{"compound": "Ge1 Hf2 Ni9", "space_group": "P4/mmm", "method": "GGA-PBEsol", "mass density [g/cm3]": 11.10, "E_hull (compound itself excluded from the hull) [meV/atom]": 16, "density of states at the Fermi level [per eV per atom]": 0.15}
{"compound": "Ga1 Mo1 N5 Zr2", "space_group": "P1", "system": "no spin", "method": "r²SCAN", "mass density [g/cm3]": 6.17, "E_coh per atom [eV atom⁻¹]": 5.95}